Computed values

Task: estimate the HSE06 (partly with r2SCAN force constants) + T-matrix and Boltzmann transport result for H replacing N in beta-Si3N4 (N 2c site on the threefold axis, +2 charge state, free-carrier scattering neglected, defect concentration 1 × 10²⁰ cm⁻³, directionally averaged) (remark: the same calculation in r2SCAN missed its lab check on dopants that give free carriers; the defect's scattering is probably a little low; this method makes the pure crystal's conductivity far too high; rough, as a distortion around the defect is nearly unstable).
Answer: lattice thermal conductivity at 300 K with a boundary scattering length of 20 nm 18.4 W/mK, lattice thermal conductivity at 300 K with a boundary scattering length of 100 nm 35.7 W/mK and lattice thermal conductivity at 300 K with a boundary scattering length of 1000 nm 60.2 W/mK

Q: What does r2SCAN+rVV10 give for an N atom (bonded to 2 C and Y; one of 6 alike) of gaseous tris(N,N'-diisopropylformamidinato)yttrium (Y(iPr-fmd)3) (free molecule)?
A: The shortest N–C bond length is 1.32 angstrom, the longest N–C bond length is 1.45 angstrom and the bonded N–Y distance is 2.36 angstrom.

Task: estimate the LAK on r2SCAN geometries result for a Ga atom (bonded to 4 O; 3.87 Å from the defect) (the higher in coupling of 2 such) at an O vacancy holding one H (charge +1; as H on metal; the missing O was bonded to 2 In and 1 Zn; nearest metals Zn at 1.8 Å, In at 2.1 Å, In at 2.1 Å, Ga at 3.3 Å and Zn at 3.5 Å) in amorphous InGaZnO4 (cooled at 3 K/ps) (remark: such values missed their lab check; a learned potential made the glass).
Answer: gallium-71 quadrupolar coupling C_Q -9.7 MHz

Q: What does DD-r2SCAN give for Sb replacing N in GaN (μ_tot(q = +2) = 2 μB, μ_tot(q = +1) = 1 μB) (remark: the spin is unsure)?
A: The double donor level (+2/+1) above Ev is 0.75 eV and the double donor level (+2/+1) below Ec is 2.94 eV.

Q: What does r2SCAN ΔSCF on r2SCAN+rVV10 geometries give for a C atom (bonded to 3 H and Al, and to Ru of the surface; one of 2 alike) of intact adsorbed AlMe2Cl on pristine ruthenium (0001) substrate (surface concentration Γ = 0.99 nm⁻²) (remark: its lab check passed, but had no case like this; at best metastable, as a reacted form is lower)?
A: The C 1s binding energy (referenced to the Fermi level, calibrated to one measured line) is 283.40 eV.

Q: What does HSE06 on r2SCAN geometries give for heavily doped InP (F-43m) with 3.7% substitution of In by Mg ([Mg] = 7.3×10²⁰ cm⁻³) (neutral dopant repeated periodically, cell clamped at the dopant-free r2SCAN+rVV10 lattice, SO coupling ignored) (remark: not checked against measurements)?
A: The energy shift of the top of the valence band on doping, with the cores of the host atoms lined up is 0.063 eV, the Bloch spectral weight of the VB edge is 99 %, the magnesium character of the valence band edge is 0.3 %, the doping-induced conduction band edge shift (aligned at the host cores) is 0.084 eV, the spectral weight retained by the conduction band edge is 97 % and the Mg share of the CB edge is 0.2 %.

Task: estimate the PBEsol ΔSCF on r2SCAN geometries result for Pd replacing Al in alpha-Al2O3 (charge -3, atom: O with 3 Al at 1.76 to 1.82 Å and 1 Pd at 2.10 Å, 2.1 Å from the defect) (remark: such values missed their lab check).
Answer: ΔBE(O 1s) vs. defect-free bulk -2.02 eV

Q: What does DFT-LDA give for 4-layer WSe2 with mixed 3R/2H stacking (AbA BcB CbC AcA) (registry given bottom first, anions in caps) (remark: not checked against measurements)?
A: The E_VBM − E_vac (top side) is -5.028 eV and the conduction band edge Ec relative to the vacuum level on the upper side is -4.025 eV.

Task: estimate the a collision-limit estimate on CCSD(T)//PBE0-D3(BJ) result for the gas-phase reaction SiCpF3 → SiCpF2 + F (remark: not checked against measurements).
Answer: log10(k∞,max/s⁻¹) at 200 °C -57.4, log10(k∞,max/s⁻¹) at 300 °C -44.3 and log10(k∞,max/s⁻¹) at 400 °C -35.1

Q: What does r2SCAN+rVV10 give for a single Cu adatom on Si(111), with one CH3 on each top Si atom (unreacted adsorbed state) (remark: this method missed its lab check; an atom lies within the surface)?
A: The energy gain on adsorption of an isolated atom, E(slab) + E(free atom) − E(adatom/slab) is 2.26 eV.

Q: What does B2GP-PLYP-D3(BJ)//ωB97X-D3(BJ) give for the ionizing collision of an electron with a free TiS molecule yielding Ti + S⁺ + 2e (remark: not checked against measurements; a ground state's spin is unsure)?
A: The thermodynamic threshold (T = 0 K) is 14.77 eV.

Q: What does r2SCAN on r2SCAN+rVV10 geometries give for 2H-MoTe2:Nb (P63/mmc, 12.5% Mo-site substitution, [Nb] = 1.6×10²¹ cm⁻³) (layered bulk, periodic dopants (q = 0), undoped r2SCAN+rVV10 cell, w/o SOC) (remark: not checked against measurements; the band is ill-defined at some k-points)?
A: The band velocity at the Fermi surface normalized to the undoped band's (corrected for the dopant array's band folding) is 0.90, the Bloch spectral weight of the unfolded band at the Fermi level EF is 72 %, the Nb character of the band at the Fermi surface is 11 % and the contribution of the replaced host atom to the band at the Fermi surface before doping is 10 %.

Task: estimate the rev-vdW-DF2 result for decomposition of surface-bound cyclo[CH(SiH3)CHCHCHCH] to surface cyclopentadienyl and surface SiH3 on TaSi2(10-12) terminated by Si (remark: this method missed its lab check).
Answer: ETS − E(gas-phase reactant) -0.89 eV

Q: What does ωB97M-V/C-PCM//B3LYP-D4 give for the aqueous cleavage of the Si-N bond of Si(NH2)2-NH in the ring Si(NH2)2NH(SiH2NH) (a cluster model of silicon nitride) by water (3 further explicit waters, in pure water, associative path) (remark: this method missed its lab check; ωB97M-V's Si-N barriers are far below those from measured etch rates)?
A: The effective activation Gibbs energy at 25 °C (maximum rise above the lowest preceding minimum, reactants included) is 77.7 kJ/mol and the common logarithm of the transition-state theory (TST) rate per bond per second in pure water at 25 °C is -0.8.

Task: estimate the r2SCAN-D4//ωB97X-D3(BJ) result for the gas-phase dissociative ionization e⁻ + iPrCp → C8H10 (SMILES CC(C)C1=CC=C[C]1) + H⁺ + 2 e⁻ (parent molecule: isopropylcyclopentadienyl radical) (remark: not checked against measurements).
Answer: thermodynamic threshold (T = 0 K) 18.28 eV

Q: What does ωB97M-V/SMD//B3LYP-D4 give for Si-Br hydrolysis (aq., NH3-assisted, Si(SiH3)3-Br cluster for post-halogen-etch Si) (explicit solvation by 3 extra waters, 1 molar etchant, direct channel, not via an adduct) (remark: this method missed its lab check)?
A: The electronic energy ΔE of the prereaction complex referenced to the free reactants is -36.2 kJ/mol and the Eel(product complex) − Eel(separated reactants) is -111.6 kJ/mol.